Computed values

[HSE] orthorhombic CoNi3 (100) in Imm2, #44, 6.1 Å film (remark: doubtful: it includes the strain energy of another functional's geometry): surface energy σ = 1.50 J/m2
[HSE06+D3(BJ)] monoclinic Mo3S2Se4 in Cm, #8 (remark: doubtful: it includes the strain energy of another functional's geometry): formation energy per atom = -0.84 eV/atom